Computed values

V2WMoS8 (P3m1, trigonal) by PBE+D3(BJ) → a-axis length 3.148 Å, c 23.68 Å, theoretical density 5.214 g cm⁻³, mean nearest-neighbour distance 2.374 Å
CsLuS2O8 (C2/m, monoclinic), +1% biaxial strain in the (100) plane by GGA-PBE → a-axis length 9.344 Å, unit-cell parameter b 5.471 Å, c 8.896 Å, theoretical density 3.651 g cm⁻³, mean nearest-neighbour distance 1.693 Å, shortest center-to-vertex distance in the Cs coordination polyhedron 3.340 Å